Calculated properties

crystal, symmetry, case, theory, remark, result, lab value
Fe1 Ge1 Ir2 Ni4, Pmmm, "ε_biaxial = -0.5%, strain plane (100) in the ordered-cell basis", DFT (PBE), -, lattice parameter a 3.743 Å; cell length b 5.112 Å; c lattice constant 5.157 Å, -
Al1 Ge2 Sn1 Y2, -, "film, in (100) orientation,, slab thickness of about 10 Å, surface indexed in the ordered cell", DFT (PBE), -, lattice parameter a 4.250 Å; cell length b 6.016 Å; average distance from each atom to its closest neighbor 2.862 Å; separation of the outermost nuclei along the surface normal 8.432 Å, -
RuSe2, Pa-3, "(001) surface, 5.9 Å film", DFT (PBEsol), -, ionization energy 4.9 eV, -
Pb2 Se3 Sn1, P2/m, "neutral V_Se (site 4 of 4), vs. pure elements, 24 atoms/cell", vdW-DF-C09, doubtful: it includes the strain energy of another functional's geometry, formation energy 2.3 eV, -
Al2 In1 P3, I-4m2, "Cd_In, 1 out of 5", DFT (PBEsol), "doubtful: the moment doesn't fit the electron count, so bands are partly filled on this k-mesh", total spin magnetic moment of the cell 0.607 μB; largest single-site spin moment (m_max) 0.029 μB, -
Hf1 O6 Sr2 Ti1, I4/m, -, DFT (PBE), -, lattice parameter a 5.671 Å; c lattice constant 8.132 Å; volumetric mass density 6.319 g/cm³; average distance from each atom to its closest neighbor 2.122 Å; closest atom–atom distance 1.981 Å, -
As3 N5, Imm2, -, DFT (PBEsol), -, average volume per atom 11 Å³/atom, -
NaBiS2, R-3m, "(11-20) surface, 6.0 Å film", PBE+D3(BJ), -, ionization energy 4.5 eV, -
Ge2Si3, C2/m, -, HSE06@PBE, -, calculated Eg 1.0 eV, -
Cu1 O1 (101) surface, P4_2/mmc, slab thickness = 15.1 Å, DFT-LDA, -, work function 5.8 eV, Cu1 O1 (C2/c): work function = 5.34 eV (photoemission)
chalcopyrite CuGaSe2 (110) surface, I-42d, slab thickness = 5.9 Å, hybrid DFT (HSE06), -, calculated Eg 1.4 eV, "bulk CuGaSe2 (chalcopyrite, I-42d): band gap = 1.7 eV (direct)"
Mo1 Re1 S8 W2, -, two-dimensional crystal, DFT (r2SCAN), -, work function 4.1 eV, -
Cd1 O4 Sn3, -, "Al_Sn (site 1 of 2) in a sheet, 8.33% Al doping", DFT (PBEsol), doubtful, work function 3.7 eV, -
Cl1 Hf1 N1, R-3m, "neutral Li_i, 24-atom supercell, +1.6% in-plane biaxial strain, (0001)-oriented in the ordered crystal's frame", PBE+D3(BJ), -, greatest distance moved by any host atom 0.085 Å, -
K2NaNb3O9, P3m1, -, MACE-MPA-0 (machine-learned potential), -, highest phonon frequency at q = 0 for the cell used in the calculation 869.9 cm-1; formation energy referenced to the R3m phases of KNbO3 and NaNbO3 2.084 meV/atom, -
ordered GeS0.5Se0.5, -, "neutral Se_Ge (next to 2 S and 1 Se) in a sheet, 32-atom host supercell", DFT (PBEsol), -, separation of the outermost nuclei along the surface normal 2.690 Å; average outward displacement of the defect's nearest neighbors 0.101 Å; greatest distance moved by any host atom 0.507 Å, -
Cl1 P1 W1, -, "neutral P_Cl in a sheet, 36-atom host supercell", DFT-LDA, doubtful, work function 6.3 eV, -
C, -, two-dimensional crystal, hybrid DFT (HSE06), doubtful, work function 4.3 eV, -
As1 Ga1, Cmc2_1, "neutral V_As, biaxially strained by +1% in the (10-10) plane, cell of 32 atoms", hybrid DFT (HSE06), doubtful, total spin magnetic moment of the cell 0.250 μB; largest single-site spin moment (m_max) 0.024 μB, -
Ag3 H2 K1 N2, R3m, -, DFT (r2SCAN), doubtful: it includes the strain energy of another functional's geometry, E_f 0.6 eV/atom, -
Cd1 Se2 Te2 Zn3, Cmm2, -, PBE+D3, -, average volume per atom 27 Å³/atom, -
zinc blende ZnSe (110) surface, -, slab thickness = 10.0 Å, DFT (r2SCAN), -, average distance from each atom to its closest neighbor 2.412 Å; extent of the slab's atomic coordinates along the surface normal 8.325 Å; closest atom–atom distance 2.380 Å, -
hexagonal Ta5Si3, P6_3/mcm, -, BLYP, -, density of states within about 0.4 eV of the Fermi energy 0.627 states/eV per atom, -
ordered Sc0.5In0.5N, P4/mmm, -, DFT (PBEsol), -, E_f -0.9 eV/atom, -